DFT results

formula; case; functional; remark; ¹⁷O quadrupole coupling C_Q (eQV_zz/h) [MHz]
a-InGaZnO4; "O atom (bonded to 1 In, 1 Ga and 1 Zn; 1.73 Å from the defect) at interstitial H (charge -1; as a hydroxyl; nearest metals Zn at 2.3 Å, Ga at 2.3 Å, In at 2.6 Å, Ga at 2.7 Å and Ga at 3.2 Å)"; HSE06 on r²SCAN geometries; "such values missed their lab check; a learned potential made the glass; it may ionize in a larger cell; metals trap two of the electrons, and in HSE06 such forms are almost never as stable as charge +1; includes a lasting rearrangement of the glass; the sign means little, as η is near 1"; -4.42